DFT results

Task: estimate the r2SCAN with spin–orbit coupling result for Sr2PbO4-type cadmium stannate (remark: The undoped crystal's own electrons and holes change the coefficient by 10 μV/K or more up to 10¹⁸ per cm³ at 900 K, and the second set's often at heavier doping and lower temperature too. Those values hang on the gap, and on giving electrons and holes the same relaxation time. r2SCAN usually makes a gap too narrow. HSE06 gives these bands a gap of 2.05 eV).
Answer: a-axis electrical conductivity per relaxation time σ/τ of the undoped material at 600 K 0.00025 ×10¹⁸ per Ω m s, σbb/τ at zero doping and T = 600 K 0.00025 ×10¹⁸ per Ω m s and ratio of c-axis electrical conductivity to relaxation time at 600 K without doping 0.00025 ×10¹⁸ per Ω m s

Task: estimate the r2SCAN with spin–orbit coupling result for K₂Ce₂MnSe₆ (#12).
Answer: orbital moment of Ce with magnetisation in the [1 0 0.04] direction -0.095 Bohr magnetons, orbital moment of Mn with magnetisation in the [1 0 0.04] direction 0.014 Bohr magnetons and Mn orbital moment for magnetization along the b axis 0.015 Bohr magnetons

Task: estimate the HSE06 with spin–orbit coupling result for GeAsSe (C2/m).
Answer: σ/τ (undoped, 600 K) 0.00042 ×10¹⁸ per Ω m s and σ/τ (undoped, 900 K) 0.024 ×10¹⁸ per Ω m s

Q: What does r2SCAN give for a neutral Sc vacancy in Sc2NiPtC (P4/mmm) (Sc-rich) (remark: ends as Pt on Sc's site beside a vacancy of Pt)?
A: The energy of formation is 3.3 eV.

Task: estimate the r2SCAN result for La₄RuIr₂ (#12).
Answer: Vzz(Ir) -32.4 ×10²¹ V/m² and asymmetry parameter η of the Ir EFG tensor 0.64

Task: estimate the r2SCAN with spin–orbit coupling result for MnNi₅As (#123).
Answer: Mn orbital moment for magnetization along the c axis 0.015 Bohr magnetons and orbital moment per Mn atom (M ∥ a) 0.015 Bohr magnetons

Q: What does r2SCAN give for La₃Ru₂Au (#123)?
A: The Vzz(Ru) is 2.38 ×10²¹ V/m², the Ru quadrupolar coupling constant CQ (absolute value) is 26.5 MHz, the highest-frequency Ru NQR line is 7.94 MHz, the Vzz(Au) is 2.08 ×10²¹ V/m² and the asymmetry parameter η of the Au EFG tensor is 0.00.

Task: estimate the r2SCAN result for SrPuN₂ (#166).
Answer: computed fundamental gap including spin–orbit effects 0.09 eV

Task: estimate the r2SCAN+U result for Li₄EuN₂ (#141).
Answer: paramagnetic Curie temperature θp 58 K

Task: estimate the r2SCAN+U+rVV10 result for KMnH₂Cl₈ (#2).
Answer: average volume per atom 24 A^3/atom

Q: What does r2SCAN with HSE06 band edges give for magnesium-site vanadium in MgTi₂O₂(PO₄)₂ (#14) (remark: further charges may be stable)?
A: The (+3/+2) thermodynamic transition level above the valence band edge is 1.12 eV, the (+3/+2) thermodynamic transition level below the conduction band edge is 3.94 eV, the (+2/+1) thermodynamic transition level above the valence band edge is 2.36 eV, the (+2/+1) thermodynamic transition level below the conduction band edge is 2.70 eV, the (+1/0) thermodynamic transition level above the valence band edge is 3.60 eV and the (+1/0) thermodynamic transition level below the conduction band edge is 1.47 eV.

Q: What does HSE06 with spin–orbit coupling give for CB electrons in Li₄Ca(BO₃)₂ (#58)?
A: The thermopower at room temperature for a doping level of 1e+21 cm⁻³ is -22 μV K⁻¹.